Crystal & Space group & Case & Functional & Enthalpy of formation [eV per atom] \\
\hline
LiMg4RhF12 & I41md, #109 & - & r2SCAN & -3.31 \\
MoSeS & P-3m1, #164 & - & rev-vdW-DF2 & -0.81 \\
NbTe4 & P4/mcc, #124 & - & r²SCAN+rVV10 & -0.36 \\
Ga24TaB7N32 & P1, #1 & - & HSE06 & -0.51 \\
Mo16Ga5Al7B16 & Cmm2, #35 & - & r2SCAN & -0.43 \\
TaReO6 & P21, #4 & - & r2SCAN & -2.27 \\
HfTi5CN5 & P3m1 & no spin & r2SCAN & -1.78 \\
SrZn3S4 & I-42m & - & r²SCAN+rVV10 & -1.19 \\
InTi4N5 & P-31m, #162 & - & r2SCAN & -1.56 \\
Na2Fe2Co5Ni3P6 & P-4m2, #115 & - & r2SCAN & -0.45 \\
La8PtTa6MoO32 & P1 & - & r2SCAN & -3.25 \\
B7AsO12 & P213 & - & r2SCAN & -2.35 \\
LaBiMnO6 & P-31c, #163 & - & r2SCAN & -2.12 \\
TaS2Br2 & C2/m, #12 & - & r2SCAN & -0.95 \\
Ti8B4C5 & Pmmm, #47 & spin-unpolarized & r2SCAN & -0.99 \\
CsPt4Si4 & I4/m & - & r2SCAN & -0.67 \\